Computed values

Task: estimate the ωB97X-D3(BJ) result for the reactant complex of the gas-phase abstraction Pt(MeCp)(CH3)3 + CH3 → Pt(MeCp)(CH2)(CH3)2 + CH4 (calculated as a doublet).
Answer: d(C–H) for the bond broken by the reaction 1.10 angstrom, Mayer bond order for the carbon–hydrogen bond that undergoes cleavage in the reaction 0.95, distance between the C and H atoms that become bonded in the reaction 2.99 angstrom and bond order (Mayer) of the C–H bond formed on going from reactants to products 0.00

Task: estimate the ωB97X-D3(BJ) result for the gas-phase abstraction Ru(cymene)(tmm) + OH → Ru(cyclo[C(CH(CH2)(CH3))CHCHC(CH3)CHCH])(tmm) + H2O (cymene: p-cymene, tmm: trimethylenemethane).
Answer: reacting C-H bond length in reactant 1 1.10 angstrom, BO_Mayer(C–H) of the reacting bond in reactant 1 0.97, atomic charge of Ru in the first reactant from Hirshfeld population analysis 0.34 e and Hirshfeld charge of the reaction-site C atom in the first reactant -0.12 e

Task: estimate the ωB97X-D3(BJ) result for the transition state of the gas-phase abstraction Ru(dmpd)2 + H → Ru(CH3C(CH2)CHC(CH2)CH2)(dmpd) + H2 (doublet path; dmpd: 2,4-dimethylpentadienyl).
Answer: breaking carbon–hydrogen bond distance 1.34 angstrom, C-H Mayer bond order (breaking bond) 0.49, length of the forming H–H bond 0.95 angstrom and Mayer bond-order index for the developing H-H bond 0.49

Q: What does ωB97X-D3(BJ) give for the gas-phase abstraction Ni(EtCp)2 + OH → Ni(cyclo[C(CHCH3)CHCHCHCH])(EtCp) + H2O?
A: The reacting C-H bond length in reactant 1 is 1.10 angstrom, the BO_Mayer(C–H) of the reacting bond in reactant 1 is 0.94, the atomic charge of Ni in the first reactant from Hirshfeld population analysis is 0.22 e and the Hirshfeld charge of the reaction-site C atom in the first reactant is -0.07 e.